Computed values

With one-shot HSE06 on r2SCAN+rVV10 orbitals and geometries, we obtain for a free-standing (001) slab of monoclinic (P21/c) HfO2 with 8 cation layers (with 2 H2O taken up on each face per 26 Å² cell) (remark: the same calculation in r2SCAN+rVV10 missed its lab check) an E_surf (mean of both faces, relative to the crystal and free H2O at 0 K) of 0.03 J m⁻² and an average adsorption energy E_ads per H2O molecule, referenced to the clean slab (negative if favourable) of -1.305 eV.

Calculations on a free-standing (-111) slab of monoclinic (P21/c) ZrO2 with 2 cation layers (with 4 H2O taken up on each face per 44 Å² cell) with LDA on r2SCAN+rVV10 geometries (remark: the same calculation in r2SCAN+rVV10 missed its lab check) yield an E_surf (mean of both faces, relative to the crystal and free H2O at 0 K) of -0.80 J m⁻² and an average adsorption energy E_ads per H2O molecule, referenced to the clean slab (negative if favourable) of -1.429 eV.

Calculations on a free-standing (100) film of 8 cation layers cut from polar orthorhombic (Pca21) Hf0.5Zr0.5O2 (polar axis c, Hf and Zr in alternate planes, with 2 × (O replaced by 2 F) on each face per 26 Å² cell) with r2SCAN+rVV10 (remark: not checked against measurements) yield an E_surf (mean of both faces, relative to the crystal and free HF and H2O at 0 K) of -1.09 J m⁻², a formation energy relative to bulk monoclinic P21/c and gas-phase HF and H2O at 0 K of -178.0 meV per cation, a parent bulk phase energy with the monoclinic (P21/c) bulk set to zero of 38.7 meV per cation, a substitution energy per O replaced with 2 F, relative to the clean slab, with HF as reactant and H2O as by-product (negative if exothermic) of -2.365 eV, a vacuum level difference between the polar faces (positive minus negative) of -0.19 eV and an ionisation energy change ΔIE from the bare film (bulk band-edge reference, two-face average) of 1.51 eV.